adsorbate-free Ru(0001), C atom (in C12H13Ru; bonded to 2 H and 2 C; one of 2 alike) of reacted (benzene)(1,3-cyclohexadiene)ruthenium (split into C12H13Ru (on Ru) and H (on Ru)), at a coverage of 0.99/nm² by PBEsol ΔSCF on r2SCAN+rVV10 geometries (remark: its lab check passed, but had no case like this; other products may be lower; the hole is probably overscreened in this small cell; a charge-transfer final state, so the main line may lie higher) -> C 1s core-level binding energy relative to E$_{F}$ (calibrated against one experimental peak) 285.03 eV
Ruddlesden-Popper phase Ba$_{3}$Ti$_{2}$O$_{7}$, (001) film at +2% biaxial strain, space group Fmm2, the ideal Ruddlesden-Popper cell's axes a ≤ b by PBEsol on r2SCAN+rVV10 geometries (remark: not checked against measurements) -> mean Born dynamical charge of barium in the a direction 2.72 e, mean Ba BEC along b 2.72 e, avg. Ba Born effective charge (BEC, cc component) 2.87 e, mean Born dynamical charge of titanium in the a direction 5.55 e, mean Ti BEC along b 5.55 e, avg. Ti Born effective charge (BEC, cc component) 5.56 e
silicon nitride cluster model Si(NHSiH$_{3}$)(NH$_{2}$)$_{2}$-NHSiH$_{3}$ in the second intermediate state of its Si–N bond-breaking reaction with H$_{3}$PO$_{4}$ in water, 3 further explicit waters, etchant at 1 mol/L, associative path; at this point: adduct by ωB97M-V/SMD//B3LYP-D4 -> Wiberg index of the scissile Si–N bond to the leaving group 0.43, IAO charge on the central Si atom 1.74 e, IAO partial charge of the leaving nitrogen atom -0.93 e, Si-O Wiberg bond order (new bond) 0.66
gaseous Ti(NMe2)2(OH), name: bis(dimethylamido)(hydroxo)titanium by PBE0-D3(BJ)//ωB97X-D3(BJ) (remark: not checked against measurements; a ground state's spin is unsure) -> EA (adiabatic) -0.09 eV, anion VDE 0.18 eV
second transition state in the aqueous cleavage of the Si-O bond of SiF3-OPO(OH)2 (a cluster model of phosphosilicate glass) by OH⁻, 3 further explicit waters, etchant at 1 mol/L, associative path; at this point: Si-O breaks by ωB97M-V/SMD//B3LYP-D4 -> Wiberg index of the scissile Si–O bond to the leaving group 0.12, IAO charge on the central Si atom 2.08 e, IAO partial charge of the leaving oxygen atom -1.04 e
aqueous [CrF2(OH)2(H2O)2]⁻, octahedral, quartet by B3LYP-D4/C-PCM with no outer waters -> O-H bond distance (most positive H) 0.971 Å, zero-point energy 203.6 kJ/mol, Cr coordination number 6
Cu2Al3 [P-3m1] by TASK (remark: not checked against measurements) -> Fermi surface area (both spin channels included) 21.2 Å⁻², Fermi velocity averaged over the Fermi surface 11.4 ×10⁵ m/s, N(E$_{F}$) 0.177 states/(eV atom)
quartz (SiO$_{2}$) [No. 154], complex formed by silicon-site magnesium and silicon-site carbon, charge -1, spin 1/2, about C1 symmetry, nucleus: O with 2 Si at 1.61 to 1.62 Å, 2.52 Å from the atom with the most spin by r2SCAN on HSE06 geometries -> e²qQ/h for ¹⁷O -4.88 MHz, Voronoi spin population of the atom 0.056 electrons
zinc-blende InP [No. 216], phosphorus-site nitrogen by r2SCAN+rVV10 with HSE06 band edges -> only stable charge state q 0.00 e
the gas-phase dissociation CFClBr2 → CFBr2 + Cl by PBE0-D3(BJ)//ωB97X-D3(BJ) (remark: not checked against measurements) -> bond dissociation energy (BDE) at 0 K 3.09 eV
coherently strained Re film on clean W-terminated WC(0001) by r2SCAN+rVV10 (remark: this method missed its lab check on wetting) -> differential formation energy per atom of monolayer 1, unstrained bulk metal reference (wetting if negative) 0.48 eV, ΔE$_{f}$ (ML 2) per atom vs. unstrained bulk metal -0.26 eV, ΔE$_{f}$ (ML 3) per atom vs. unstrained bulk metal 0.33 eV, Δγ for the first monolayer, bulk-metal reference 1.06 J m-2, −E$_{ads}$ per atom for the first monolayer, relative to free atoms (positive = bound) 7.48 eV
gas-phase reaction TiF2(OH)2 → TiF(OH)2 + F by r2SCAN-D4//PBE0-D3(BJ) -> bond dissociation enthalpy, ΔH_298 585.1 kJ/mol
H/O/TiN(111) with a full O layer on the next-layer N sites and an H:O ratio of 1:3, H sitting on O, reaction O-H* + RuCpEt(CO)2 → O-Ru(C5H5)(CO)2* + C2H6 (RuCpEt(CO)2 = dicarbonyl(cyclopentadienyl)(ethyl)ruthenium), 0.93 nm² supercell by r2SCAN+rVV10 (remark: not checked against measurements; a structure isn't fully relaxed; the gaseous product is hardly bound there) -> reaction energy from the separated reactants to the adsorbed products -0.04 eV
CH$_{3}$C(CH$_{3}$)NH$_{2}$/Rh(111) by rev-vdW-DF2 (remark: this method missed its lab check) -> formation energy (gas-phase references: CH$_{4}$, NH$_{3}$, H$_{2}$) 1.05 eV
antipolar orthorhombic (Pbca) ZrO2, clamped to the polar phase's (111) plane at 0% biaxial strain, in its own lowest orientation by r2SCAN+rVV10 -> average AIM (Bader) charge of Zr 2.69 e, average AIM (Bader) charge of O -1.35 e
Al$_{2}$O$_{3}$ on In$_{0.5}$Ga$_{0.5}$As(001) with As termination, Al atom (bonded to 4 O at 1.72 to 1.88 Å; 1.8 Å into the amorphous Al2O3 from the interface) in a stack by hybrid DFT (HSE06) (remark: one small model of the interface; the alloy is an ordered stand-in) -> q_Al (IAO, ground state) 1.30 e
pristine monoclinic HfO$_{2}$($\bar{1}$11), Cl atom (bonded to 2 Hf of the surface) of reacted SiCl4 (split into Cl3Si (on Hf and O) and Cl (on Hf)), at a coverage of 0.76/nm² by HSE06 ΔSCF on r2SCAN+rVV10 geometries (remark: its lab check passed, but had no case like this; other products may be lower) -> Cl 2p3/2 core ionization energy (relative to the vacuum level of the surface with no adsorbate, calibrated using one experimental peak) 203.48 eV
rutile TiO$_{2}$, titanium-site gold by r2SCAN with HSE06 band edges (remark: a further charge may be stable) -> most positive thermodynamically stable charge state 1 e, lowest stable net charge -3 e
bixbyite Y$_{2}$O$_{3}$(111) with 3.1 bridging OH nm⁻², after Cl substitution of 2.1 OH nm⁻², reaction OH(surface) + HCl(g) → Cl(surface) + H2O(g), 1.94 nm² surface cell by (RPA+rSE)@PBEsol//r2SCAN+rVV10 (remark: not checked against measurements; rSE may overbind here) -> mean energy of reaction for building up this coverage from zero -0.81 eV
HfZrO4 [P-1], Y on Hf's site, an ordered alloy by DD-RSH-CAM (remark: this method missed its lab check) -> (1+/1−) level relative to the valence band maximum 1.55 eV, (1+/1−) level's depth below the conduction band minimum 4.97 eV
gas-phase reaction Mo(NtBu)2(NMe2)2 → Mo(NtBu)2H(NMe2) + MeN=CH2 by ωB97M-V//PBE0-D3(BJ) (remark: not checked against measurements) -> ΔH$_{rxn}$ at 298 K 141.8 kJ/mol, Gibbs free energy of reaction at 298 K and 1 bar 90 kJ/mol, Gibbs free energy of reaction at 500 K and 1 bar 52 kJ/mol, Gibbs free energy of reaction at 700 K and 1 bar 15 kJ/mol
polar orthorhombic HfO$_{2}$ (space group 29) with cation-site Y at 6.25% and compensating O vacancies on 1.56% of the O sublattice, (111) film, +1% biaxial strain, one Hf$_{30}$Y$_{2}$O$_{63}$ SQS by r2SCAN+rVV10 (remark: not checked against measurements) -> mean static relative permittivity at constant strain 22.1, out-of-plane static dielectric constant at fixed strain 21.2, mean high-frequency relative permittivity 4.66, κ along the long axis a (static, fixed strain) 19.3, low-frequency dielectric constant along [010], clamped cell 23.5, static k value along the polar c axis at fixed strain 23.6
splitting of adsorbed CH into C and H adatoms on Hf/N-terminated HfN(100) by r2SCAN+rVV10//rev-vdW-DF2 (remark: the same calculation in rev-vdW-DF2 missed its lab check; the program warned about an electronic state) -> forward activation barrier from the adsorbed reactant 1.26 eV
a-InGaZnO (In:Ga:Zn = 2:1:1), O atom (bonded to 2 In and 2 Zn; 3.06 Å from the defect) at interstitial H (charge -1; as H on metal; nearest metals Ga at 1.6 Å, Zn at 2.4 Å, In at 2.7 Å, In at 3.3 Å and In at 3.3 Å) by DFT (r2SCAN) (remark: not checked against measurements; a learned potential made the glass; usually not the lowest form at this charge; without the cell's charged background, about 0.2 eV higher per unit of positive charge; with the core hole its sign may differ) -> initial-state O 1s core-level binding energy shift relative to the O average in the defect-free film -0.19 eV, O 1s binding energy shift in the initial-state approximation, relative to the same atom without the defect -0.24 eV